Calculated properties

iron monosilicide (Pm-3m), (110)-oriented surface, slab: large | learned potential, on a structure that it relaxed and DFT didn't | COOH adsorption energy E_ads by machine-learned force field (MLFF-optimised geometry, not re-optimised with DFT) -0.67 eV | HCOO adsorption energy E_ads by machine-learned force field (MLFF-optimised geometry, not re-optimised with DFT) -1.24 eV | COOH adsorption energy minus HCOO adsorption energy from a machine learning potential on its own optimised structure without DFT reoptimisation 0.56 eV
Fe4BeGeB2 (I4/mcm), (001)-oriented surface, slab: large | learned potential, on a structure that it relaxed and DFT didn't | COOH adsorption energy E_ads by machine-learned force field (MLFF-optimised geometry, not re-optimised with DFT) -0.99 eV | HCOO adsorption energy E_ads by machine-learned force field (MLFF-optimised geometry, not re-optimised with DFT) -1.26 eV | COOH adsorption energy minus HCOO adsorption energy from a machine learning potential on its own optimised structure without DFT reoptimisation 0.26 eV
Fe2Si (P-3m1), (11-20) surface, slab: large | learned potential, on a structure that it relaxed and DFT didn't | COOH adsorption energy E_ads by machine-learned force field (MLFF-optimised geometry, not re-optimised with DFT) -0.99 eV | HCOO adsorption energy E_ads by machine-learned force field (MLFF-optimised geometry, not re-optimised with DFT) -1.42 eV | COOH adsorption energy minus HCOO adsorption energy from a machine learning potential on its own optimised structure without DFT reoptimisation 0.42 eV